DFT-PBEsol run on monoclinic Ga3Sn (Cm), Cd atom occupying a Ga lattice site (Cd_{Ga}) (site 1 of 3), 1/24 substitution finished: substitution energy = 0.2 eV
DFT-r2SCAN run on (0 0 1)-oriented PbCl2-type barium chloride surface, t_film = 14.0 Å finished: valence band maximum below the vacuum level = 7.0 eV
DFT-r2SCAN run on rock-salt AgCl (Fm-3m), (001) surface, 14.0 Å film finished: electron affinity χ = 4.2 eV [measured: AgCl (Fm-3m): electron affinity 3 eV]
DFT-PBE run on aluminum nitride, thin film exposing the (0001) face, thickness: approx. 15 Å finished: electron affinity χ = 2.0 eV